Calculated properties

[PBE] Ta2Si (I4/mcm), (101) surface, 7.9 Å film: surface energy σ = 2.57 J m⁻²